DFT results

At the r²SCAN + transition-state theory with r²SCAN vibrations level, the aluminum vacancy on the aluminum-terminated (111) face of RhAl in the CsCl structure (bulk-truncated surface, most stable termination) (remark: this method missed its lab check on pure metals' adatoms; this ideal face wouldn't be stable in equilibrium) shows a log10 of the surface-defect hopping diffusivity in cm²/s at 300 °C of -13.9, a base-10 logarithm of the surface mass-transport coefficient δD in cm³ s⁻¹ at 100 °C, stoichiometric material of -36.9, a base-10 logarithm of the surface mass-transport coefficient δD in cm³ s⁻¹ at 300 °C, stoichiometric material of -27.3 and a base-10 logarithm of the surface mass-transport coefficient δD in cm³ s⁻¹ at 400 °C, stoichiometric material of -24.6.
At the r²SCAN + transition-state theory with r²SCAN vibrations level, the Y adatom on Al/Y-terminated D019 Al3Y(0001) (ideal, unreconstructed surface) (remark: this method missed its lab check on pure metals' adatoms; may include the magnetism of the slab's underside; uses lower magnetic states in which it wasn't relaxed; this ideal face wouldn't be stable in equilibrium) shows a log10 of the surface-defect hopping diffusivity in cm²/s at 300 °C of -18.2, a base-10 logarithm of the surface mass-transport coefficient δD in cm³ s⁻¹ at 100 °C, stoichiometric material of -41.1, a base-10 logarithm of the surface mass-transport coefficient δD in cm³ s⁻¹ at 300 °C, stoichiometric material of -29.6 and a base-10 logarithm of the surface mass-transport coefficient δD in cm³ s⁻¹ at 400 °C, stoichiometric material of -26.5.
According to PBEsol + transition-state theory with r²SCAN vibrations, interstitial La in LaSi2 (I41/amd) (remark: the same calculation in r2SCAN missed its lab check on diffusion in compounds; its lowest form is La on Si's site plus Si interstitial; a lower path may exist) has a log10 of the basal-plane defect diffusion coefficient in cm²/s at 300 °C of -9.4.
According to r²SCAN + transition-state theory with r²SCAN vibrations, interstitial Sc in Al3Sc (Pm-3m) (remark: this method missed its lab check on diffusion in compounds; its lowest form is Sc on Al's site plus Al interstitial) has a log₁₀ of the defect's own diffusivity (cm²/s, not multiplied by defect concentration) at 300 °C of -9.0.